1. Hf2SnO6 (space group P21/c): r²SCAN+rVV10 cell volume per atom 11.6 Å³ per atom
2. Cr₂Mo₂Te₅ (space group P1̄): r²SCAN+rVV10 (remark: the magnetic order is undecided) largest atom-resolved magnetic moment 3.31 Bohr magnetons, magnetization 0.00 T, modulus of the electron spin polarization P(EF) 0.00 %